compound & symmetry & case & method & V/N [Å³/atom] \\
\hline
Sn3TeSe5 & R3 & -1.5% biaxial strain in the (0001) plane & r²SCAN+rVV10 & 27.0 \\
Si$_5$C & #44 & at 6 gigapascals & DFT (LDA) & 15.3 \\
Rb2InScS4 & P2/m & - & DFT (r2SCAN) & 25.0 \\
CdCo$_2$Ge$_2$ & #12 & - & HISS & 14.3 \\
B3 AlP & - & -3% (111) biaxial strain & GFN1-xTB (tight binding) & 20.6 \\
ZnHg3S2Se2 & C2 & - & r²SCAN+D3(BJ) & 25.4 \\
Zn$_3$Mg$_2$SSe$_4$ & #160 & -0.8% (10$\bar{1}$0) biaxial strain & hybrid DFT (HSE06) & 23.5 \\
Sb3Se2 & I4/mmm & - & r²SCAN+rVV10 & 26.5 \\